First-principles data

When a surface O atom (bonded to 2 Hf, and to B of the adsorbate; 0.2 Å below the adsorbate-free surface's top heavy atom) beside reacted B2H6 (rearranged) on fluorinated monoclinic HfO2(001), with 7.6 bridging F per nm² (coverage 0.95 per nm²) is calculated with r2SCAN ΔSCF on r2SCAN+rVV10 geometries (remark: its lab check passed, but had no case like this; one of several forms of this termination; the surface is metastable, as it has a lower form; other products may be lower), the core-level O 1s binding energy (from the vacuum level of the adsorbate-free surface, calibrated to one measured line) is 537.02 eV, the core-level O 1s binding-energy shift (relative to the substrate's own line) is 0.58 eV, the initial-state part of the O 1s shift (relative to the substrate's own line) is 0.01 eV and the final-state (screening) part of the O 1s shift (relative to the substrate's own line) is 0.57 eV.
When an O atom (bonded to H and C; donating an H bond to O) of intact adsorbed hexafluoroacetylacetone (enol) on pristine (101) facet of anatase TiO2 (adsorbate coverage of 0.86 per nm²) is calculated with PBEsol ΔSCF on r2SCAN+rVV10 geometries (remark: its lab check passed, but had no case like this; at best metastable, as a reacted form is lower), the core-level O 1s binding energy (from the vacuum level of the adsorbate-free surface, calibrated to one measured line) is 538.26 eV and the core-level O 1s binding-energy shift (relative to the substrate's own line) is 2.59 eV.
We ran r2SCAN ΔSCF on r2SCAN+rVV10 geometries on a surface O atom (bonded to H and Zn, and to Cl of the adsorbate; donating an H bond to O; 0.5 Å above the adsorbate-free surface's top heavy atom) beside intact adsorbed ClF3 on hydroxyl-terminated wurtzite ZnO(0001) with bridging OH at a surface density of 5.6 nm⁻² (adsorbate coverage of 0.92 per nm²) (remark: its lab check passed, but had no case like this; the slab has an unscreened polarization field; partly dissociated, with a bond stretched by over 18%; the slab's own field lowers the top's lines by roughly 0.2 eV against the substrate's; at best metastable, as a reacted form is lower; a bond of the surface opens) and found that its core-level O 1s binding energy (from the vacuum level of the adsorbate-free surface, calibrated to one measured line) is 535.34 eV, its core-level O 1s binding-energy shift (relative to the substrate's own line) is 2.06 eV and its initial-state part of the O 1s shift (relative to the substrate's own line) is 1.60 eV.
We ran PBEsol ΔSCF on r2SCAN+rVV10 geometries on an O atom (in C5O5W; bonded to C; 3.6 Å above the adsorbate-free surface's top heavy atom; one of 4 alike) of the adsorbed product of the step W(CO)6 → W(CO)5* + CO on OH-terminated α-cristobalite SiO2(101) bearing 4.9 single Si–OH groups per square nanometer (adsorbate coverage of 0.61 per nm²) (remark: its lab check passed, but had no case like this; the product may have lower forms) and found that its core-level O 1s binding energy (from the vacuum level of the adsorbate-free surface, calibrated to one measured line) is 538.76 eV and its core-level O 1s binding-energy shift (relative to the substrate's own line) is 0.82 eV.
We ran PBEsol ΔSCF on r2SCAN+rVV10 geometries on a surface O atom (bonded to 2 Al, and to Si of the adsorbate; 0.2 Å above the adsorbate-free surface's top heavy atom) beside reacted SiMe3(NMe2) (split into C4H12NSi (on Al and O) and CH3 (on Al)) on clean surface of Al2O3 in the amorphous phase (adsorbate coverage of 0.90 per nm²) (remark: its lab check passed, but had no case like this; one small patch, and a learned potential made the glass; other products may be lower) and found that its core-level O 1s binding energy (from the vacuum level of the adsorbate-free surface, calibrated to one measured line) is 537.60 eV and its core-level O 1s binding-energy shift (relative to the substrate's own line) is 0.71 eV.
We ran r2SCAN ΔSCF on r2SCAN+rVV10 geometries on a surface O atom (bonded to H and In, and to Zn of the adsorbate; donating an H bond to O; 2.1 Å below the adsorbate-free surface's top heavy atom) beside the adsorbed product of the step O-H* + O-ZnEt* → (O)2Zn* + C2H6 (earlier: ZnEt2 binds at O-H and loses Et as C2H6) on amorphous InGaZnO4 with 6.9 OH per nm² (coverage 0.86 per nm²) (remark: its lab check passed, but had no case like this; one small patch, and a learned potential made the glass; the surface is metastable, as it has a lower form; the product may have lower forms) and found that its core-level O 1s binding energy (from the vacuum level of the adsorbate-free surface, calibrated to one measured line) is 535.97 eV, its core-level O 1s binding-energy shift (relative to the substrate's own line) is 1.43 eV, its initial-state part of the O 1s shift (relative to the substrate's own line) is 0.63 eV and its final-state (screening) part of the O 1s shift (relative to the substrate's own line) is 0.80 eV.
We ran PBEsol ΔSCF on r2SCAN+rVV10 geometries on a surface O atom (bonded to Zr, and to Si of the adsorbate; 0.4 Å above the adsorbate-free surface's top heavy atom) beside the adsorbed product of the step O-H* + SiH2Cl2 → O-SiH2Cl* + HCl on hydroxylated m-ZrO2(-111) slab with 4.5 bridge-bonded OH per nm² of surface (adsorbate coverage of 0.75 per nm²) (remark: its lab check passed, but had no case like this; the product may have lower forms) and found that its core-level O 1s binding energy (from the vacuum level of the adsorbate-free surface, calibrated to one measured line) is 534.93 eV and its core-level O 1s binding-energy shift (relative to the substrate's own line) is 0.10 eV.